Calculated properties

With PET-OMAD-S (machine-learned potential), we obtain for SiO2 [C2, #5] (ε_biax = -1% in the (001) plane) an elastic strain energy of 1.226 meV/atom and a mean biaxial stress (tension positive) of -1.115 GPa. With GGA-PBE, we obtain for MnP-type PdGe (ε_[001] = -0.75%, uniaxial) an elastic strain energy of 0.334 meV/atom and a uniaxial stress (+ tensile, − compressive) of -0.695 GPa.